Compound  System  Functional  Result
otherwise uncovered (110) surface of GaSb  reaction H* + H* → H2(g) (recombinative desorption) at two bonded surface atoms (Ga-H and Sb-H), 1.58 nm² simulation cell  r2SCAN+rVV10  R(H-H) in the transition-state geometry, new bond 1.21 Å; TS bond length of the Ga–H bond that is cleaved 1.66 Å; TS bond length of the Sb–H bond that is cleaved 2.01 Å; lower limit of the transition-state imaginary frequency 1068 cm-1
Si(100)-(2×1), with one OH and one H on each dimer, and every OH on the same side of the row  reaction O-H* + O-SiH3* → (O)2SiH2* + H2 (later ligand exchange; following O-H* + SiH3(NiPr2) → O-SiH3* + HNiPr2; the grafted Si is bonded to one O of the surface), 1.18 nm² cell  r2SCAN+rVV10  hydrogen-hydrogen distance at the transition state for the bond the reaction forms 1.15 Å; TS bond length of the new Si-O bond 1.87 Å; TS bond length of the scissile O-H bond 1.13 Å; TS bond length of the scissile Si-H bond 1.70 Å; lower limit of the transition-state imaginary vibrational frequency 1187 cm-1
H-covered Ge(111)  reaction H* + H* → H2(g) (recombinative desorption) at two neighbouring top atoms (Ge-H and Sn-H), 1.25 nm² cell  r2SCAN+rVV10  R(H-H) in the transition-state geometry, new bond 0.97 Å; TS bond length of the Ge–H bond that is cleaved 1.87 Å; TS bond length of the Sn–H bond that is cleaved 2.08 Å; lower limit of the transition-state imaginary frequency 218 cm-1